Compound; Symmetry; System; Method; Work function φ [eV]; experimental value
neptunium tetraboride (NpB4); P4/mbm; (110)-oriented surface, top layer B, then 2 B; DFT-r2SCAN; 4.70; -
ScHfCoIr; F-43m; (111)-oriented surface, top layer Co, then Hf; DFT-r2SCAN; 3.70; -
La11Mn3C18; R-3; (0001)-oriented surface, top layer La, then La9Mn3C18; DFT-r2SCAN; 2.81; -
half-Heusler TiFeSb; -; (111)-oriented surface, top layer Ti, then Fe; DFT-r2SCAN; 3.28; -
TiPd2; I4/mmm; (110)-oriented surface, top layer TiPd2, then TiPd2; DFT-r2SCAN; 4.43; -
Hg4ZnTe5; R3m; (10-11)-oriented surface, top layer Te, then Hg, Te, Hg, Te and Zn; r2SCAN+rVV10; 4.58; -
Y2Ru2Si2C; C2/m; (20-1)-oriented surface, top layer YSi, then Ru; DFT-r2SCAN; 3.14; -
Sr2Ru2Ge2N; C2/m; (20-1)-oriented surface, top layer Ge, then Ru; DFT-r2SCAN; 4.23; -
Zr2Ga; I4/mcm; (100)-oriented surface, top layer half a plane of Ga, then Zr; DFT-r2SCAN; 3.96; -
Ta3W; Cmmm; (111)-oriented surface, top layer half a plane of W, then Ta; DFT-r2SCAN; 4.45; -
LaNi2P2; I4/mmm; (001)-oriented surface, top layer half a plane of La, then P; DFT-r2SCAN; 1.86; -
Ti4N5; I4/m; (001) surface, ending in Ti4N5 over Ti4N5; DFT-r2SCAN; 3.85; -
ScAuAl4Ge2; R-3m; (10-14)-oriented surface, top layer Al, then Al and Ge; DFT-r2SCAN; 3.91; -
strontium hexaboride (SrB6); Pm-3m; (110)-oriented surface, top layer half a plane of SrB2, then 2 B; DFT-r2SCAN; 3.40; SrB6 (Pm-3m): work function = 2.67 eV (thermionic emission)
Sr4Fe3RuO12; P4/mmm; (100)-oriented surface, top layer half a plane of O, then Sr2Fe2O2; DFT-r2SCAN; 5.24; -
Hf3TaN; Pm-3m; (100)-oriented surface, top layer Hf2N, then HfTa; DFT-r2SCAN; 3.32; -